According to PBEsol, Ti2NbCu6Al3 (P4/mmm) (-1% (001) biaxial strain) has an a of 2.813 angstrom, a length of lattice vector c of 20.24 angstrom, a D_calc of 6.751 g/cm³, an avg. NN distance rNN of 2.565 angstrom, a shortest bond length from Ti to its first coordination sphere of 2.670 angstrom and a d_max from Ti to its first coordination shell of 2.813 angstrom.
According to MACE-MPA-0 (machine-learned potential), TiAu8 (I4/mmm) has an elastic stiffness c44 of 36.05 GPa, a ν_VRH of 0.417, a polycrystalline longitudinal sound velocity of 3.100 km s⁻¹, a polycrystalline shear wave velocity of 1.172 km s⁻¹ and a ΘD (elastic) of 151.5 K.
At the r²SCAN+rVV10 level, Sb3Ga3N5As (P3m1) (+1% biaxial strain in the (0001) plane) shows an electronic DOS in a window of about ±0.4 eV centered on the Fermi energy of 0.212 states/eV per atom.
At the PBEsol level, Pt2AgAuGa4 (Pm) (-1% (010) biaxial strain) shows a computed energy gap of 0.00 eV.
At the PET-OMAD-S+D3(BJ) (machine-learned potential) level, zinc metagermanate ilmenite (shear strain of +4.5% between the [1-100] and [0001] directions) shows a strain energy Es of 1.979 meV per atom and a shearing stress of 1.504 GPa.
At the r²SCAN+rVV10 level, Hg8Te3Se5 (Cm) shows a bulk modulus K of 21 GPa.
According to PET-OMAD-S (machine-learned potential), Al2Se3S2 (Cm) has a V/N of 22.2 A^3/atom.
At the MACE-MPA-0 (machine-learned potential) level, Cs4CdZnPb2 (C2/m) shows a bulk modulus K of 10 GPa.
According to PBEsol, Mn3Pt (Pm-3m) (remark: not the ground state) has an a of 3.600 angstrom, a D_calc of 12.81 g/cm³ and an avg. NN distance rNN of 2.545 angstrom.
At the HSE06+D3(BJ) level, C5H6IN3O2 (P212121) (remark: doubtful) shows a hole effective mass (harmonic mean over directions) of 7.538 m_e.
At the r2SCAN level, AlGeTaO6 (P42nm) shows an a of 4.521 angstrom, a length of lattice vector c of 8.792 angstrom, a D_calc of 6.958 g/cm³ and an avg. NN distance rNN of 1.905 angstrom.
According to SevenNet-0 (machine-learned potential), MgTaAg6 (P4/mmm) has a Hill shear modulus of 22.10 GPa, an isotropic Young's modulus in the Voigt–Reuss–Hill (VRH) scheme of 61.45 GPa, an elastic stiffness c11 of 118.5 GPa, an elastic stiffness c12 of 83.32 GPa, an elastic stiffness c13 of 82.81 GPa and an elastic stiffness c33 of 106.8 GPa.
According to LDA, Zr2InGe (P4/mmm) has an electronic DOS in a window of about ±0.2 eV centered on the Fermi energy of 0.416 states/eV per atom and a Fermi-surface average of vF of 5.528 10⁵ m/s.
At the mBEEF level, C26H12S8 (P-1) (remark: doubtful: the cell may not be fully relaxed) shows a computed energy gap of 1.63 eV.
At the HISS level, Ti6SnBi2 (P-62m) (keeping the Zr6SnBi2 lattice) shows an electronic DOS in a window of about ±0.2 eV centered on the Fermi energy of 0.471 states/eV per atom.
At the BEEF-vdW level, Fr2NiF6 (Fm-3m) (+0.75% (001) biaxial strain) shows a hole effective mass (harmonic mean over directions) of 4.005 m_e.
According to MACE-MPA-0 (machine-learned potential), GaAl2BP4 (Imm2) has a heat of formation of -0.10 eV/atom.
At the SCAN+rVV10 level, zirconium molybdate (P-3m1) (at a pressure of 3 GPa) shows a me* of 0.86 m_e.
At the RPA@r²SCAN level, GaScAl2N4 (I-4m2) shows a heat of formation of -1.19 eV/atom.
According to SCAN+rVV10, La2Ni4ZnGa3 (P-4m2) (+1.2% [110] uniaxial strain) has an electronic DOS in a window of about ±0.2 eV centered on the Fermi energy of 0.778 states/eV per atom.
According to SevenNet-0 (machine-learned potential), GdY3Sc4O12 (Pm) has a heat of formation of -3.57 eV/atom.
According to vdW-DF2, PbCu3InS4 (Ama2) has a median optical transition energy of 3.447 eV.
According to evGW0@r²SCAN, TiRuO3 (R3c) has a computed energy gap of 1.13 eV.
According to r2SCAN, In4AlPSb4 (R3m) has an electronic DOS in a window of about ±0.2 eV centered on the Fermi energy of 0.030 states/eV per atom.
According to PET-MAD-S 1.6 (machine-learned potential), In5AlAs6 (Pm) has a bulk modulus K of 57 GPa.
At the HSE06 level, WMoRuNi (Pmm2) shows an electronic DOS in a window of about ±0.2 eV centered on the Fermi energy of 0.627 states/eV per atom and a Fermi-surface average of vF of 5.144 10⁵ m/s.
According to HSE06, σ-nickel pyrophosphate (remark: not the ground state) has a net magnetization of 0.36 μ_B/atom.
At the HSE06+D3(BJ) level, InAlSb2 (P63mc) shows a computed energy gap of 0.00 eV.
According to r2SCAN, SrCaPd8Sn4 (I422) (keeping the SrCaNi8Sn4 lattice) has an avg. NN distance rNN of 2.617 angstrom and a mean distance between the palladium site and the 11 closest atoms of 2.743 angstrom.
At the PBEsol level, Cs2KVI6 (Fm-3m) shows a net magnetization of 0.20 μ_B/atom.
According to rVV10, C8H10N2O3 (Cc) (at 8 GPa) (remark: doubtful: the cell isn't fully relaxed; without LO-TO splitting) has a highest phonon wavenumber at q = 0 (without LO–TO splitting) of 3283 cm⁻¹.
According to HSE06, Zr2MnIr2CuAl2 (P-4m2) has an electronic DOS in a window of about ±0.2 eV centered on the Fermi energy of 0.249 states/eV per atom.